Calculated properties

| Formula | System | Method | Remark | Result |
|---|---|---|---|---|
| bare α-Al2O3(1-102) | etch step *AlF2 + HF(g) → *AlF2-F + H (on 1 O), where F is shared with Al (HF splitting its H-F bond; once the site has reacted with 2 HF), 1.22 nm² cell | r2SCAN+rVV10 | the saddle covers only a later part of the step | zero-point correction to the activation barrier (from the start of the path) 0.00 eV; ZPE correction to the transition-state energy relative to the separated reactants 0.12 eV |
| F-terminated α-quartz SiO₂(0001) (9.7 F/nm²) | etch step (*O)SiF3 + HF(g) + NH3(g) → *OH + NH3(g) + SiF4(g) (HF breaking the last Si-O back bond, with NH3 as the proton's relay; once the site has reacted with 1 HF), simulation cell of 1.44 nm² | r2SCAN+rVV10 | - | zero-point correction to the activation barrier (from an intermediate) -0.12 eV; ZPE correction to the transition-state energy relative to the separated reactants 0.14 eV; E_coads(with ZPE) − E_coads(without ZPE) for both molecules before reaction 0.15 eV; ΔZPE of reaction (isolated reactants to isolated products) 0.07 eV |
| 5-coordinated surface site of ScF₃ (100) | ligand transfer F* + HCOOH → HCOO* + HF, which hands HCOO to a top Sc atom (originally bonded to 5 F), surface area of 1.62 nm² per cell | r2SCAN+rVV10 | - | ZPE(TS) − ZPE(adsorbed state) -0.05 eV; zero-point energy correction to the transition-state energy, relative to the separated reactants 0.02 eV; zero-point correction to the adsorption energy before reaction 0.07 eV |
| clean (111) surface of germanium in its 2×2 adatom reconstruction | reaction PH2C(CH3)3(g) → PH2* + C(CH3)3* (dissociative adsorption; PH2 goes to the Ge rest atom and C(CH3)3 to the Ge adatom) at an adatom and the nearest rest atom (bare Ge and bare Ge), A = 1.66 nm² per surface cell | r2SCAN+rVV10 | - | change in activation energy on including ZPE, with the adsorbed state as the initial state -0.05 eV; zero-point energy correction to the transition-state energy relative to the separated reactants -0.01 eV; zero-point energy correction to the adsorption energy before reaction 0.03 eV |
| Pd(111) with a terrace Br density of 1.0 per nm² | etch step *Pd + *Br → PdBr(g) (the Pd is an adatom, and takes Br from the terrace), surface area of 1.05 nm² per cell | r2SCAN+rVV10 | r2SCAN+rVV10's magnetism here may be an artefact | zero-point energy correction to the barrier height -0.01 eV |
| bare Al(111) | reaction SiH3* → SiH2* + H* (further dissociation; following SiH4 → SiH3* + H*; the grafted Si is bonded to one Al of the surface), 1.10 nm² cell | r2SCAN+rVV10 | - | ΔZPE‡ -0.06 eV |
| bare Si₀.₇₅Ge₀.₂₅(001)-2×1 surface, epitaxially strained to silicon (−1.0%) | reaction Se (adatom) + Si (top layer) → Se (top layer) + Si (adatom) (an adatom's exchange into the top layer), A = 2.36 nm² per surface cell | r2SCAN+rVV10 | a bare dimer is flat rather than buckled in some state; one random arrangement of the alloy | ΔZPE‡ -0.04 eV; change in zero-point energy on reaction -0.02 eV |
| 2×1-reconstructed Ge(001), otherwise H-terminated | reaction SiH2Cl2(g) → SiH2Cl* + Cl* (dissociative adsorption; SiH2Cl goes to the Ge atom and Cl to the B atom) at the two atoms of one dimer (bare Ge and bare B), A = 2.56 nm² per surface cell | r2SCAN+rVV10 | - | change in activation energy on including ZPE, with the adsorbed state as the initial state -0.03 eV; zero-point energy correction to the transition-state energy relative to the separated reactants -0.02 eV; zero-point energy correction to the adsorption energy before reaction 0.01 eV |
| bare Si(100)-p(2×2) with buckled dimers | reaction ZrCp(NMe2)3 → Zr(C5H5)(NMe2)2* + NMe2* (dissociative adsorption), in-plane supercell area of 1.18 nm² | r2SCAN+rVV10 | crowded by its periodic images | change in zero-point energy from the adsorbed initial state to the transition state -0.02 eV; zero-point energy correction to the transition-state energy relative to the separated reactants 0.06 eV |
| bare wurtzite ZnO(10-10) | reaction BCl3 → BCl2* + Cl* (dissociative adsorption), in-plane supercell area of 1.34 nm² | r2SCAN+rVV10 | - | change in zero-point energy from the adsorbed initial state to the transition state -0.01 eV; zero-point energy correction to the transition-state energy relative to the separated reactants 0.02 eV; zero-point energy correction to the adsorption energy before reaction 0.03 eV; zero-point energy correction to ΔE_rxn (separated reactants → product) 0.03 eV |
| β-Si₃N₄(101̄0) surface without terminating groups | etch step HBr(g) → Br (on 1 Si) + H (on 1 N) (HBr splitting its H-Br bond, starting over Si and N), simulation cell of 1.32 nm² | r2SCAN+rVV10 | - | ΔE_ZPE, adsorbed reactant to TS -0.05 eV; ZPE correction to the transition-state energy relative to the separated reactants 0.00 eV; ZPE correction to the reactant adsorption energy 0.05 eV; change in zero-point energy from the separated reactants to the product 0.17 eV |
| otherwise H-covered diamond(110) | reaction PH3(g) → PH2* + H* (dissociative adsorption) at two bonded surface atoms (bare C and bare C), 1.07 nm² cell | r2SCAN+rVV10 | - | change in activation energy on including ZPE, with the adsorbed state as the initial state -0.08 eV; zero-point energy correction to the transition-state energy relative to the separated reactants -0.05 eV; zero-point energy correction to the adsorption energy before reaction 0.02 eV; zero-point vibrational energy (ZPVE) correction to the reaction energy of the product relative to the separated reactants 0.26 eV |
| β-ZrF₄ (1̄11) facet | ligand transfer F* + Zn(C2H5)2 → C2H5* + ZnF(C2H5), which hands C2H5 to a top Zr atom (originally bonded to 6 F), surface area of 1.80 nm² per cell | r2SCAN+rVV10 | - | ZPE(TS) − ZPE(adsorbed state) 0.02 eV; zero-point energy correction to the transition-state energy, relative to the separated reactants 0.02 eV; zero-point correction to the adsorption energy before reaction 0.01 eV |
| CaF₂(111) slab | ligand transfer F* + Sn(acac)2 → acac* + SnF(acac), which hands acac to a top Ca atom (originally bonded to 7 F), surface area of 1.52 nm² per cell | r2SCAN+rVV10 | - | ZPE(TS) − ZPE(adsorbed state) 0.00 eV; zero-point energy correction to the transition-state energy, relative to the separated reactants 0.00 eV; zero-point correction to the adsorption energy before reaction 0 eV; ΔZPE of reaction (separated reactants → separated products) -0.01 eV |
| otherwise clean GaAs(111)A-2×2 | reaction AsH3(g) + Cl* → AsH2* + HCl(g) (exchange with a surface group; the molecule's H atom bonds to the surface group's Cl atom, and the rest of the molecule stays on the surface) at a surface Ga atom, next to an H-covered As atom, in-plane cell area 1.66 nm² | r2SCAN+rVV10 | - | change in activation energy on including ZPE, with the adsorbed state as the initial state -0.10 eV; zero-point energy correction to the transition-state energy relative to the separated reactants -0.05 eV; zero-point energy correction to the adsorption energy before reaction 0.05 eV; ΔZPE of reaction (separated reactants → separated products) -0.03 eV |
| InN(0001) surface with spectator H adatoms away from the reaction site | reaction SiH2Cl2(g) + NH2* → NH(SiH2Cl)* + HCl(g) (exchange with a surface group; the two bonds swap partners) at a surface In atom, three-quarters of the surface atoms H-terminated, an adjacent In among them, A = 1.30 nm² per cell | r2SCAN+rVV10 | the saddle may be that of another motion; the surface rearranged as it relaxed | zero-point-energy correction to E_a (intermediate as reference) -0.16 eV; zero-point energy correction to the transition-state energy relative to the separated reactants -0.11 eV |